Y3AuZn2 (P-3m1), Cd replacing Au (Cd(Au)), substituted fraction x = 1/6 / BEEF-vdW (remark: doubtful: it includes the strain energy of another functional's geometry) / substitutional energy 1.1 eV
SrZnGa (P6_3/mmc), Ag replacing Zn (Ag(Zn)), substituted fraction x = 1/8 / DFT (r2SCAN) / substitutional energy 0.1 eV